At the PBEsol level, a S dopant on an O site in BiCuO₂ (Immm) (1 in 16) shows a ΔE_sub of 2.15 eV.